Calculated properties

[r2SCAN meta-GGA] Mg2RuO4 (space group P4122): G = 67 GPa, elastic modulus (E) = 177 GPa